TASK predicts that a Ga vacancy near the interface of HfO2 on GaAs(110) (3.3 Å into the GaAs from interface 2, the lower (110) face of GaAs against HfO2, at a site bonded to 4 As) (remark: one site in one model; shallow levels aren't counted; the defect moves or rebonds away from this site; a broken-symmetry spin state) has an equilibrium charge state with EF = E_VBM of GaAs of 1 e and a stable charge state at the CBM of GaAs of -3 e.